Simulation summary

| crystal | space group | system | theory | density of states within about 0.2 eV of the Fermi level [states/eV per atom] |
|---|---|---|---|---|
| orthorhombic Ba2PtAuAl4 | No. 38 | (010)-oriented surface, slab thickness = 10.7 Å | HSE06 | 0.448 |
| orthorhombic Mg3Y2Co2 | No. 65 | (100)-oriented surface, slab thickness = 7.4 Å | PBEsol | 1.026 |
| tetragonal Y3Ru2Au | No. 123 | - | LDA | 0.532 |
| Z-phase NbCrN | - | (101)-oriented surface, slab thickness = 8.3 Å | HSE06 | 0.383 |
| Ca2YZn3 | - | (110) film, about 8 Å thick, with Mg for the outermost Ca | HSE06 | 0.504 |
| rhombohedral Hf6NO | No. 148 | (10-10)-oriented surface, slab thickness = 8.0 Å | HSE06 | 0.444 |
| L12 Pt3In | No. 221 | (111)-oriented surface, slab thickness = 11.5 Å | r2SCAN | 0.796 |
| tetragonal YSc8 | No. 139 | - | HSE06 | 1.443 |